(100) AgCu2Al4 surface (I4mm), 6.9 Å film
functional: PET-MAD-S 1.6 (machine-learned potential)
remark: doubtful: the cell's symmetry or starting geometry may have kept it from a lower structure
surface energy per unit area: 1.3 J/m2

(010) alpha-copper(II) pyrovanadate surface, 10.2 Å film
functional: HSE06
remark: not the ground state
surface energy per unit area: 0.4 J/m2

CsInBr3 (R-3), Al substituting for In (site 1 of 2), 1 in 6
functional: r²SCAN
lattice parameter a: 8.134 Å
unit-cell edge length c: 19.58 Å
doped-site bond distance d_avg, averaged over the 6 nearest neighbours: 2.526 Å
volume change per atom: -2.121 %

(10-10) Rh2Co surface (P-3m1), 4.6 Å film
functional: r²SCAN
surface energy per unit area: 2.4 J/m2

Zr5Ru4Cu (P4/mmm), (110) surface, 9.1 Å film
functional: r²SCAN
WF: 4.2 eV

Pt2Zn3Ge2 (P6_3/mmc), In at the Zn position (InZn) (9-fold site), 1 in 18
functional: PBEsol
D(E) averaged from about 0.4 eV below to about 0.4 eV above EF: 0.286 states/eV per atom

In2TeS (Ima2)
functional: HSE06
E_f: -0.4 eV per atom

(010) silver indium diselenide surface (Pna2_1), 17.1 Å film
functional: TASK
CBM depth below vacuum: 4.1 eV

SrPtSb (P-6m2), neutral Sb monovacancy (VSb), 24-atom cell, from the pure elements
functional: LDA
remark: doubtful: it includes the strain energy of another functional's geometry
formation energy E_f: 3.4 eV

SrCaSCl2 (P2/m)
functional: LDA
volume: 26 A^3/atom

YZr2Zn (P4mm), neutral Zr monovacancy (VZr) (next to 1 Y, 4 Zn and 8 Zr), 32-atom cell
functional: LDA
D(E) averaged from about 0.4 eV below to about 0.4 eV above EF: 1.075 states/eV per atom

Cd4SnSe5 (C2/m), neutral Cd vacancy (site 1 of 2), 30-atom cell, from the pure elements
functional: HSE06
remark: doubtful: it includes the strain energy of another functional's geometry
formation energy E_f: 1.5 eV